{"compound": "ZB indium arsenide", "system": "sulfur atom occupying an arsenic lattice site (S_As), [defect] = 1×10²⁰ cm⁻³, q = +1, ignoring scattering from mobile carriers", "method": "HSE06 (partly with r2SCAN force constants) + T-matrix and Boltzmann transport", "remark": "the same calculation in r2SCAN missed its lab check on dopants that give free carriers; the defect's scattering is probably a little low", "mean phonon-defect scattering rate from the force-constant change alone (0.5 THz) [ns⁻¹]": 0.0045, "mean phonon-defect scattering rate from the force-constant change alone (1 THz) [ns⁻¹]": 0.25, "mean phonon-defect scattering rate from the force-constant change alone (1.5 THz) [ns⁻¹]": 5.1, "mean phonon-defect scattering rate from the force-constant change alone (2 THz) [ns⁻¹]": 10}